DFT results

Compound	Symmetry	Case	Theory	Remark	ω_max(Γ) [1/cm]
CaGaAlSe2S2	P2_1, No. 4	+1.6% (010) biaxial strain	r2SCAN	without LO-TO splitting	441
ZnReO3	R-3, No. 148	in the unit cell of ZnMnO3	r2SCAN	without LO-TO splitting	831